When orthorhombic ScIn2AlN4 (space group Cmmm) (-3% uniaxial strain parallel to [001]) is calculated with r²SCAN, the a-axis lattice constant is 6.359 angstrom, the b-axis length is 9.084 angstrom, the c-axis lattice parameter is 3.096 angstrom, the density is 6.641 g/cc, the average nearest-neighbour interatomic distance is 2.186 angstrom and the minimum first-shell distance around N is 2.145 angstrom.
When orthorhombic CoNiB2 (space group Amm2) is calculated with optB88-vdW, the DOS within ~0.2 eV of E_F is 0.527 states/eV per atom and the average Fermi velocity is 3.228 10⁵ m/s.
When hexagonal Ti4InC2Se (space group P-6m2) is calculated with HSE12, the mean atomic volume is 14 A^3/atom.
In experiments on NaScS2O8 (β), the refractive index is 1.565 (single crystal, at 589 nm, least principal value). We ran r²SCAN on trigonal NaScS2O8 (space group P-3m1) and found that its min. optical phonon freq. at Γ (imag. as negative) is -28.78 cm-1, its average electronic part of the relative permittivity is 2.700, its long-wavelength refractive index n_∞ averaged over polarisation directions is 1.643 and its birefringence (n_e − n_o) is -0.035.
When Sr4ZnIn (space group P4/mmm) (+2.4% uniaxial strain along [001]) is calculated with SevenNet-0 (machine-learned potential), the mean atomic volume is 41 A^3/atom.
We ran optB88-vdW on orthorhombic ordered Cs0.5Rb0.5S (space group Pmc21) and found that its average electron effective mass is 1.51 mₑ.
We ran HSE06 on orthorhombic Hf2ZrN (space group Cmmm) (uniaxial ε_[010] = +2.4%, ε_⊥ = 0) and found that its DOS within ~0.2 eV of E_F is 0.317 states/eV per atom, its average Fermi velocity is 5.054 10⁵ m/s, its E_strained − E_unstrained is 8.319 meV per atom and its uniaxial stress (tension positive) is 6.075 GPa.
We ran PET-MAD-S 1.6 (machine-learned potential) on orthorhombic Pb3CaTe4 (space group Cmmm) (remark: doubtful) and found that its direction-averaged lattice contribution to the thermal conductivity at room temperature is 1.169 W m-1 K-1 and its directionally averaged lattice thermal conductivity at room temperature without isotope scattering is 1.172 W m-1 K-1.
We ran r²SCAN+rVV10+SOC on orthorhombic HfTi2V6Mn3 (space group Immm) (under biaxial strain of -3.6% in the (001) plane, other dimensions fixed) and found that its DOS within ~0.4 eV of E_F is 0.918 states/eV per atom.
We ran PBEsol+D3 on tetragonal Li6S2Se (space group I4/mmm) (remark: doubtful: it includes the strain energy of another functional's geometry) and found that its heat of formation is -1.4 eV per atom.
We ran HSE06 on rhombohedral MgZnSSe (space group R3m) (external pressure of 1 GPa) and found that its calculated VBM–CBM gap is 2.8 eV.
When trigonal Al2B6N5P3 (space group P3m1) (-4.5% (0001) biaxial strain) is calculated with r²SCAN (remark: without LO-TO splitting), the top zone-centre optical mode is 1084 cm-1.